DFT results

clean copper (111) surface, reaction RuO4 → RuO3* + O* at a full inhibitor layer of octylphosphonic acid (bound by OctPO3H2 → PC8H18O3* + ½ H2; 5.4 per nm²), 1.48 nm² slab cell, gas phase at 10 Pa | transition-state theory on rev-vdW-DF2//r²SCAN+rVV10 (remark: not checked against measurements; a higher saddle may lie on the way; the inhibitors move aside, over an unknown barrier; the product can fall back, so it assumes a further step that takes 1 s; with estimated vibrations) | log10 of the net rate per site in s⁻¹, ignoring competing reactions (150 °C) -26.7 | log10 of the net rate per site in s⁻¹, ignoring competing reactions (250 °C) -23.9 | log10 of the net rate per site in s⁻¹, ignoring competing reactions (350 °C) -22.0
TiN(100) (clean surface), reaction EtI → C2H4I* + H* (by C-H scission, with the H going to the surface's N; EtI = iodoethane), slab cell with a surface area of 1.16 nm² | optB88-vdW//r²SCAN+rVV10 (remark: not checked against measurements) | reaction energy (from the separated reactants to the adsorbed products) 0.23 eV
tungsten (110) surface with an ordered (2×1) oxygen adlayer in three-fold hollows at half-monolayer coverage, reaction MoO2Cl2 → MoO2Cl* + Cl* at a full inhibitor layer of aniline (bound by aniline → C6H6N* + ½ H2; 3.5 per nm²), slab cell with a surface area of 1.70 nm² | r²SCAN+rVV10 (remark: not checked against measurements; the top may be a constrained point on the way into the layer) | transition-state energy (relative to the separated reactants) 0.11 eV | shift of the transition-state energy by the inhibitor (inhibited less uninhibited surface, each at its best site) 2.37 eV
clean ruthenium (0001) surface, reaction [C7H8N]* + Ru(tmm)(CO)3 → [C7H8N]Ru(tmm)(CO)2* + CO (Ru(tmm)(CO)3 = tricarbonyl(trimethylenemethane)ruthenium) at a full inhibitor layer of p-toluidine (bound by toluidine → C7H8N* + ½ H2; 1.9 per nm²), slab cell with a surface area of 1.57 nm² | optB88-vdW//r²SCAN+rVV10 (remark: not checked against measurements) | reaction energy (from the separated reactants to the adsorbed products) 0.25 eV | reaction energy (from the separated reactants to the separated products) 0.51 eV
F-terminated amorphous HfO₂ (6.7 F nm⁻²), reaction F* + Hf(NEtMe)4 → NEtMe* + HfF(NEtMe)3 (Hf(NEtMe)4 = tetrakis(ethylmethylamido)hafnium), 1.19 nm² slab cell, gas phase at 10 Pa | transition-state theory on optB88-vdW//r²SCAN+rVV10 (remark: not checked against measurements; one patch of a glass that a learned potential made; the slab has a lower form) | Arrhenius activation energy of desorption of the gaseous product (250 °C) 1.95 eV | log10 of the rate constant of desorption of the gaseous product in s⁻¹ (250 °C) 3.5
OH-terminated wz-CoO(0001), 5.7 bridge-bonded OH per nm², a model for cobalt's native oxide, reaction O-[C3H9Si]* + HfCl4 → O-HfCl3* + [C3H9Si]Cl at a full inhibitor layer of (dimethylamino)trimethylsilane (bound by SiMe3(NMe2) + H* → SiC3H9* + C2H7N; 2.8 per nm²), less one molecule per cell,, 1.40 nm² slab cell, gas phase at 10 Pa | transition-state theory on HSE06-D3(BJ)//r²SCAN+rVV10 (remark: not checked against measurements; a higher saddle may lie on the way; from a constrained structure, not a true saddle; with estimated vibrations) | log10 of the rate constant of the reaction from the adsorbed state in s⁻¹ (250 °C) -11.2
amorphous SiO2 with 4.1 OH per nm², reaction O-H* + MoO2Cl2 → O-MoO2Cl* + HCl at a full inhibitor layer of (dimethylamino)dimethyl(octyl)silane (bound by SiMe2(nOct)(NMe2) + H* → SiC10H23* + C2H7N; 2.8 per nm²), 1.45 nm² cell, gas at 10 Pa | transition-state theory on optB88-vdW//r²SCAN+rVV10 (remark: not checked against measurements; an unconfirmed saddle; one patch of a glass that a learned potential made; the slab has a lower form; with estimated vibrations) | Arrhenius activation energy of the reaction from the adsorbed state (400 °C) 2.39 eV | log10 of the rate constant of the reaction from the adsorbed state in s⁻¹ (400 °C) -5.5 | log10 of the reverse rate constant in s⁻¹ (400 °C) 9.0 | log10 of the reaction probability per collision (400 °C) -16.7
2×1 reconstruction of the Si₀.₅Ge₀.₅ (100) surface terminated with one chlorine per dimerized atom, reaction Cl* + PH2(tBu) → PH(tBu)* + HCl (PH2(tBu) = (tert-butyl)phosphine), 1.22 nm² slab cell, gas phase at 10 Pa | transition-state theory on ωB97M-V//r²SCAN+rVV10 (remark: r2SCAN+rVV10 missed its lab check on sticking probabilities; a lower, reacted state exists; one random arrangement of the alloy) | Arrhenius activation energy of the reaction from the adsorbed state (250 °C) 0.59 eV | log10 of the rate constant of the reaction from the adsorbed state in s⁻¹ (250 °C) 7.7 | log10 of the reverse rate constant in s⁻¹ (250 °C) 12.9 | log10 of the reaction probability per collision (250 °C) -8.0
β-Si3N4(0001) with 6.0 OH and 6.0 NH per nm², carrying the product of Mo(cht)(CO)3 → Mo(cht)(CO)2* + CO, reaction Mo(cht)(CO)2* + H2 → Mo(cht)(CO)2(H2) (which leaves the surface), 1.50 nm² slab cell, gas phase at 10 Pa | transition-state theory on HSE06-D3(BJ)//r²SCAN+rVV10 (remark: not checked against measurements; the precursor's own reaction is doubtful; the slab has a lower form) | Arrhenius activation energy of the reaction from the adsorbed state (250 °C) 0.66 eV | log10 of the rate constant of the reaction from the adsorbed state in s⁻¹ (250 °C) 5.1 | log10 of the reverse rate constant in s⁻¹ (250 °C) 8.0 | Arrhenius activation energy of desorption of the gaseous product (250 °C) 0.58 eV | log10 of the rate constant of desorption of the gaseous product in s⁻¹ (250 °C) 12.2 | log10 of the reaction probability per collision (250 °C) -7.6